| Crystal | Symmetry | Theory | Result |
|---|---|---|---|
| MnCrCo2Ge2 | C2/m | r²SCAN | mass per unit volume 8.090 g/cm^3; average nearest-neighbor distance ⟨d_NN⟩ 2.451 angstrom; mean interatomic distance between manganese and its 14 nearest neighbouring atoms 2.690 angstrom; mean interatomic distance between chromium and its 14 nearest neighbouring atoms 2.691 angstrom |
| ordered In0.5Ga0.5As | #123 | r²SCAN | mass per unit volume 6.578 g/cm^3; average nearest-neighbor distance ⟨d_NN⟩ 2.759 angstrom; mean interatomic distance between indium and its 6 nearest neighbouring atoms 2.763 angstrom; mean interatomic distance between gallium and its 6 nearest neighbouring atoms 2.763 angstrom |
| LaCu4Sb3O4S2Se2 | #107 | HSE | mass per unit volume 6.705 g/cm^3; average nearest-neighbor distance ⟨d_NN⟩ 2.316 angstrom; a 5.419 angstrom; lattice constant c 17.62 angstrom; mean interatomic distance between antimony and its 4 nearest neighbouring atoms 2.211 angstrom; mean interatomic distance between lanthanum and its 4 nearest neighbouring atoms 2.494 angstrom |
| Ba4Bi7Sb (barium bismuth antimonide) | #10 | GGA-PBEsol | mass per unit volume 8.513 g/cm^3; average nearest-neighbor distance ⟨d_NN⟩ 3.487 angstrom; a 6.609 angstrom; lattice parameter b 6.673 angstrom; lattice constant c 9.439 angstrom; interaxial angle β in the conventional cell 90.40 deg |